DFT results

CaScAu4Al2 (No. 166) was studied in r2SCAN, where its computed bandgap energy equals 0.0 eV.